Calculated properties

Task: estimate the SevenNet-0 (machine-learned potential) result for Cu₂NF in No. 115 (+3.6% uniaxial strain along [110], other dimensions held).
Answer: strain energy per atom 3.418 meV atom⁻¹ and uniaxial stress (tension positive) 2.576 GPa

Task: estimate the r2SCAN result for W₄S₅Se₃ in No. 156 (remark: doubtful: it includes the strain energy of another functional's geometry).
Answer: enthalpy of formation -0.8 eV/atom

Q: What does LDA (VWN) give for rutile SnO2 in P42/mnm (at 8 GPa)?
A: The calculated Eg^dir is 1.074 eV.
Measurements on SnO2 (P42/mnm) at ambient pressure find a band gap of 3.62 eV (300 K).

Task: estimate the r2SCAN+rVV10 result for GaB4N3As2 in Cm.
Answer: hole effective mass (harmonic mean over directions) 0.493 m0

Q: What does PBEsol give for Ge₄Si₅C₅ in No. 8 (-3.6% uniaxial strain along [100])?
A: The electronic density of states near the Fermi level (within about 0.4 eV) is 0.101 states/eV per atom.

Q: What does MACE-MPA-0+D3(BJ) (machine-learned potential) give for hafnium zirconate in No. 115 (+1.2% biaxial strain in the (001) plane)?
A: The lowest Γ-point phonon frequency excluding acoustic modes (imaginary reported as negative) is 25.87 cm-1.

Task: estimate the r2SCAN+rVV10 result for AlB2N2Sb in Cm.
Answer: mean atomic volume 16 Å3/atom

Task: estimate the r2SCAN result for a two-dimensional (2D) nanosheet of ScAsSe₂Te (on the lattice of ScSbSe2Te).
Answer: calculated E_gap 1.2 eV

Task: estimate the r2SCAN result for Co₂MnFe₃O₈ in No. 166.
Answer: max. atomic spin moment ms 4.080 μ_B

Q: What does HSE06 give for Pb₂SrZr₃O₉ in No. 123?
A: The calculated Eg^dir is 3.999 eV.

Task: estimate the PBE+U result for Fe2CoZn7O10 in P1.
Answer: max. atomic spin moment ms 3.720 μ_B

Q: What does PET-OMat-S (machine-learned potential) give for Ga₃As₂Sb in No. 22 (Imm2 order)?
A: The relative energy E_rel (reference: I-4m2 ordering) is 0.000 meV atom⁻¹.

Task: estimate the rev-vdW-DF2 result for MgCdPb₂O₄ in No. 99.
Answer: mean atomic volume 18 Å3/atom

Q: What does TPSS give for carbon in No. 227 (remark: without LO-TO splitting)?
A: The maximum zone-center phonon frequency (no LO-TO splitting) is 1293 cm-1.
Experimentally, C (Fd-3m) has a highest zone-centre phonon of 1332 cm⁻¹ (diamond, single crystal, T2g, Raman).

Q: What does SevenNet-0 (machine-learned potential) give for SrY₂Si₂ in No. 99 (-1% uniaxial strain along [001]) (remark: doubtful: it relaxed to a cell whose proportions differ from the given one's by over 8%)?
A: The strain energy per atom is 0.361 meV atom⁻¹ and the uniaxial stress (tension positive) is -0.315 GPa.

Task: estimate the GFN1-xTB (tight binding) result for GeSi3 in P3m1 (at 8 GPa) (remark: doubtful: the gap is so narrow that the bands may be crossed or inverted).
Answer: calculated Eg^dir 0.790 eV

Q: What does r2SCANh give for HfSnO₄ in No. 113?
A: The calculated Eg^dir is 4.215 eV.

Q: What does MACE-MPA-0 (machine-learned potential) give for Co₅Pd₃SiGe₃ in No. 156 (remark: without LO-TO splitting)?
A: The maximum zone-center phonon frequency (no LO-TO splitting) is 302 cm-1.

Task: estimate the PBEsol result for V₃Fe₃Co₂ in No. 115.
Answer: electronic density of states near the Fermi level (within about 0.2 eV) 0.837 states/eV per atom, spin polarization near EF 10.69 % and max. atomic spin moment ms 2.271 μ_B

Task: estimate the PBE result for NbW2Mo2Si10 in Fmmm (-0.8% biaxial strain in the (100) plane).
Answer: electronic density of states near the Fermi level (within about 0.4 eV) 0.204 states/eV per atom

Q: What does PBE give for Ca₅Cl₂Br₈ in No. 85 (remark: doubtful: it includes the strain energy of another functional's geometry)?
A: The enthalpy of formation is -2.1 eV/atom.

Q: What does MACE-MPA-0+D3(BJ) (machine-learned potential) give for Mg₂PBr in No. 187 (+1.5% shear strain between [1-100] and [11-20])?
A: The strain energy per atom is -0.011 meV atom⁻¹ and the τ is -0.011 GPa.

Q: What does PBEsol give for Ga₃AlP₃As in No. 8 (-3% uniaxial strain along [010])?
A: The mean atomic volume is 20 Å3/atom.

Task: estimate the PBE result for Hf₂Ru₅N₇ in No. 12.
Answer: mean atomic volume 10 Å3/atom

Task: estimate the MACE-MPA-0+D3(BJ) (machine-learned potential) result for Ga₆NAs₅ in No. 156.
Answer: modulus of rigidity (Hill average) 28.24 GPa, E_VRH 75.37 GPa, C11 110.5 GPa, C12 65.31 GPa, C13 47.06 GPa and C33 143.7 GPa

Task: estimate the MACE-MPA-0 (machine-learned potential) result for Pb3Sn2S2Se3 in R3m (+1.5% biaxial strain in the (001) plane).
Answer: strain energy per atom 0.976 meV atom⁻¹ and average in-plane normal stress (+ tensile, − compressive) 0.435 GPa

Q: What does PBEsol give for Al4AsSb3 in I-42m?
A: The polycrystalline shear wave velocity is 2.736 km/s and the θD from elastic constants is 300.1 K.

Q: What does LDA+U give for NaTaN₂ in No. 166?
A: The calculated Eg^dir is 0.848 eV.

Task: estimate the LDA result for Rb2NiTe2 in Immm (+1.5% shear strain between [100] and [010]).
Answer: strain energy per atom 0.445 meV atom⁻¹ and τ 0.302 GPa

Task: estimate the HSE06 result for CdIn₂SiO₆ in No. 187.
Answer: calculated E_gap 0.0 eV

Q: What does r2SCAN give for GeBi3SbSe7 in P3m1 (remark: doubtful: it includes the strain energy of another functional's geometry)?
A: The enthalpy of formation is -0.3 eV/atom.

Q: What does LDA give for SiGe₅N₈ in No. 6 (+1% biaxial strain in the (001) plane)?
A: The average in-plane normal stress (+ tensile, − compressive) is 3.696 GPa.